{"formula": "CrMn", "sg": "Pm3̄m", "xc": "r²SCAN+rVV10", "density [g/cc]": 6.42, "cohesive energy (E_coh) [eV atom⁻¹]": 3.58, "density of states at the Fermi energy [per eV per atom]": 0.652}
{"formula": "B2CN2", "sg": "R3m", "xc": "r2SCAN meta-GGA", "density [g/cc]": 3.49, "signed distance to the hull of all other phases (positive above) [meV per atom]": 157, "cohesive energy (E_coh) [eV atom⁻¹]": 6.86}
{"formula": "CoCuGa₃", "sg": "P3m1", "xc": "DFT (PBE)", "density [g/cc]": 7.56, "signed distance to the hull of all other phases (positive above) [meV per atom]": -5, "cohesive energy (E_coh) [eV atom⁻¹]": 3.50, "density of states at the Fermi energy [per eV per atom]": 0.29}
{"formula": "NpPd₂Si₂", "sg": "I4/mmm", "xc": "r2SCAN meta-GGA", "density [g/cc]": 9.66, "signed distance to the hull of all other phases (positive above) [meV per atom]": -67, "cohesive energy (E_coh) [eV atom⁻¹]": 5.22, "density of states at the Fermi energy [per eV per atom]": 0.56}
{"formula": "sodium thioarsenate (Na₃AsS₄)", "sg": "R3c", "xc": "r2SCAN meta-GGA", "density [g/cc]": 2.57, "signed distance to the hull of all other phases (positive above) [meV per atom]": -29, "cohesive energy (E_coh) [eV atom⁻¹]": 3.16}
{"formula": "K₂MgTe₂", "sg": "Ibam", "xc": "r²SCAN+rVV10", "density [g/cc]": 3.22, "signed distance to the hull of all other phases (positive above) [meV per atom]": -24, "cohesive energy (E_coh) [eV atom⁻¹]": 2.96}
{"formula": "Cu₃ZnScS₄", "sg": "P1", "case": "spin polarization neglected", "xc": "r2SCAN meta-GGA", "density [g/cc]": 4.53, "cohesive energy (E_coh) [eV atom⁻¹]": 4.13, "density of states at the Fermi energy [per eV per atom]": 0.114}
{"formula": "CaAl₆", "sg": "P4₂/mnm", "xc": "r2SCAN meta-GGA", "density [g/cc]": 2.48, "signed distance to the hull of all other phases (positive above) [meV per atom]": 46, "cohesive energy (E_coh) [eV atom⁻¹]": 3.49, "density of states at the Fermi energy [per eV per atom]": 0.31}